Simulation summary

Within DFT (r2SCAN), Bi4O4TeS in No. 65 is found to have a formation energy of -1.0 eV/atom.
barium calcium cadmium antimonide (BaCaCdSb2) in No. 36 was studied in PET-OMat-S (machine-learned potential), where its formation energy equals -0.9 eV/atom.